First-principles data

Q: What does DFT (r2SCAN) give for a Bi-for-Si substitution (BiSi) in titanium disilicide (TiSi2) [Fddd] (chemical potentials bounded by the elemental phases or spontaneous vacancy formation, competing compounds not considered) (remark: not checked against measurements)?
A: The solution energy (Ti-rich, Bi from bulk Bi) is 1.65 eV and the solution energy (Si-rich, Bi from bulk Bi) is 2.44 eV.

Q: What does r²SCAN+rVV10 on r²SCAN geometries give for an additional nickel atom in the amorphous MgAl2O4 matrix (charge q = +3, EF − E_VBM = Eg/2, mean of the per-cell minimum-energy sites) (remark: not checked against measurements; a learned potential made the glass; charge or spin leaves the guest in some cells)?
A: The solution energy (against bulk Ni) is 4.48 eV and the solution energy (against a free Ni atom) is -0.37 eV.

Task: estimate the RPBE on rescaled r²SCAN geometries result for interstitial Br (Br_i) in intermetallic Ru2Al3 [I4/mmm] (most favorable site, Br coordination: 2 Al + 4 Ru, host Al off-lattice, referenced to HBr with H2 as product) (remark: not checked against measurements; the small cell strains the interstitial, raising its energy).
Answer: solution energy (without zero-point energy) 6.67 eV and solution energy (with zero-point energy from r2SCAN) 6.69 eV

Task: estimate the PBEsol on r²SCAN geometries result for an additional rhodium atom in the amorphous GeSe matrix (q = 0, ensemble mean over amorphous models, lowest-energy site in each) (remark: not checked against measurements; a learned potential made the glass).
Answer: solution energy (against bulk Rh) -0.82 eV and solution energy (against a free Rh atom) -7.49 eV

Task: estimate the DFT (r2SCAN) result for an additional platinum atom in the amorphous Si3N4 matrix (charge q = -1, EF − E_VBM = Eg/2, mean of the per-cell minimum-energy sites) (remark: not checked against measurements; a learned potential made the glass; the guest binds to a flaw of the glass in some cells; charge or spin leaves the guest in some cells; the glass settled further in some cells).
Answer: solution energy (against bulk Pt) 1.93 eV and solution energy (against a free Pt atom) -3.73 eV

Q: What does RPBE on r²SCAN geometries give for interstitial Rh (Rh_i) in hafnium metal (Hf) [P6_3/mmc] (remark: not checked against measurements)?
A: The solution energy (against bulk Rh) is 1.10 eV.

Task: estimate the RPBE on r²SCAN geometries result for a Mn-for-Mo substitution (MnMo) in intermetallic Mo3Al [Pm-3n] (remark: not checked against measurements).
Answer: solution energy (against bulk Mn and bulk Mo) 0.56 eV

Task: estimate the r²SCAN+rVV10 on rescaled r²SCAN geometries result for interstitial Ar (Ar_i) in tantalum(III) nitride (TaN) [P-6m2] (Ar replaces N and the displaced N goes off-lattice (lowest-energy site), 6 Ta/4 N neighbours, vs. Ar gas) (remark: not checked against measurements; the small cell strains the interstitial, raising its energy; a lower, broken-up form of the interstitial isn't counted).
Answer: solution energy (without zero-point energy) 16.99 eV and solution energy (with zero-point energy from r2SCAN) 17.07 eV

Q: What does optB86b-vdW on r²SCAN geometries give for Fe on C's site in Ti3SiC2 [P63/mmc] (remark: not checked against measurements)?
A: The solution energy (against bulk Fe and diamond) is 4.76 eV.

Q: What does PBEsol on rescaled r²SCAN geometries give for N trapped at a vacancy of V in V2AlC [P63/mmc] (N next to 3 Al and 2 V, including the vacancy's formation, N taken from N2 gas, removed V referred to the pure element) (remark: not checked against measurements)?
A: The solution energy (without zero-point energy) is 3.01 eV and the solution energy (with zero-point energy from r2SCAN) is 3.05 eV.

Task: estimate the DFT (r2SCAN) result for Fe on Pt's site in PtAl2 [Fm-3m] (rich limits set by the pure elements or spontaneous vacancies, ignoring other compounds) (remark: not checked against measurements).
Answer: solution energy (Pt-rich, Fe from bulk Fe) 3.18 eV and solution energy (Al-rich, Fe from bulk Fe) 0.28 eV

Task: estimate the DD-PBE0 on r²SCAN geometries result for an additional iridium atom in the amorphous Nb2O5 matrix (charge q = +1, EF − E_VBM = Eg/2, mean of the per-cell minimum-energy sites) (remark: not checked against measurements; a learned potential made the glass; the glass settled further in some cells).
Answer: solution energy (against a free Ir atom) -5.24 eV